Compound & System & Method & Remark & Result \\
\hline
bare Co(0001) & ordered monolayer of the carboxylic acid C8H8O2 (R-COOH → RCOO* + ½ H2, R = benzyl), 3.81 molecules per nm², 2 per cell & optB88-vdW on rev-vdW-DF2 geometries & not checked against measurements & reaction energy per molecule (from the uncoated surface and the gas, negative if favourable) -1.76 eV \\
unmodified RuAl (110) surface & ordered monolayer of the carboxylic acid C13H10O2 (R-COOH → RCOO* + ½ H2, R = biphenyl-4-yl), packing density 3.99 molecules/nm², 2 per supercell & rev-vdW-DF2 & not checked against measurements; r2SCAN+rVV10's magnetism here may be an artefact & reaction energy per molecule (from the uncoated surface and the gas, negative if favourable) -1.98 eV; reaction energy per area (from the uncoated surface and the gas, negative if favourable) -7.9 eV/nm²; work function of the uncoated surface 4.94 eV \\